1. Ru4SnGe2Si (space group P1), (001) surface: r²SCAN γ_surf 1.67 J m⁻²
2. Co5Rh16Ge7 (space group P4/mmm, No. 123): r²SCAN formation energy from the elements -0.30 eV per atom
3. PtInSn (space group F-43m): r2SCAN+rVV10 net magnetization 0.00 μB per atom
4. VMoO3 (space group R-3, No. 148), (0001)-oriented surface, on: cation: r2SCAN+U E_ads (H2O, metal/metalloid ion site) -0.86 eV, E_ads (NH3, metal/metalloid ion site) -0.92 eV, E_ads(H2O) − E_ads(NH3) on a metal or metalloid ion 0.06 eV
5. Ba3Y2Zr2Si16N28 (space group Pm, No. 6): r²SCAN shear modulus G 122 GPa, Young's modulus (Y) 303 GPa
6. Cu2SbTe2 (space group Pnma), (100) surface, slab: large: r²SCAN r²SCAN ΔE_ads(F) 0.44 eV
7. Ni5Ga2O8 (space group Immm, No. 71): HSE (remark: the magnetic order is undecided) largest atomic magnetic moment 1.73 μ_B, μ_0M_s 0.16 T, E(lowest non-FM order) − E(FM) -86 meV per magnetic atom
8. BSe (space group R-3m): r2SCAN+rVV10 bulk modulus 51 GPa
9. cuprous oxide (Cu2O) (space group C2/m, No. 12): r2SCAN+U+rVV10 ρ 6.23 g/cm³ [measured: Cu2O (cubic, Pn-3m): density 6 g/cm³ (298 K)]
10. Sr3PtTi2O9 (space group C2/m, No. 12): HSE calculated smallest valence-to-conduction band separation at the same k-point 3.43 eV
11. YGeSb2 (space group Cmcm, No. 63): r²SCAN ρ 6.14 g/cm³, E_coh per atom 3.75 eV per atom, D(E_F) 0.268 per eV per atom
12. Hf3GaN (space group Cmcm, No. 63): r²SCAN net magnetization 0.00 μB per atom